Computed values

Within r²SCAN+rVV10, perovskite SrTiO3 with 1 Mg_Ti and 2 Nb_Ti substitutions in 4 formula units (most favorable arrangement found, cell and ions relaxed, space group P1, referred to pseudo-cubic axes a ≤ b ≤ c) (remark: not checked against measurements) is found to have a unit-cell dimension a of 3.951 Å, a unit cell parameter b of 3.964 Å, a cell length c of 3.976 Å, a cell volume per formula unit of 62.26 Å3, an average bond angle at anions shared by neighboring octahedra of 166.2 degrees and a maximum angular distortion of the unit cell from 90° of 0.2 degrees.